Calculated properties

Na2HgSe2 [I4/mmm] | r2SCAN with spin–orbit coupling | spin splitting of the valence band: 0.00 meV | valence-band spin-splitting strength αv: 0.00 eV Å | spin-splitting energy ΔE (CB): 0.00 meV | spin-splitting coefficient α for conduction electrons: 0.00 eV Å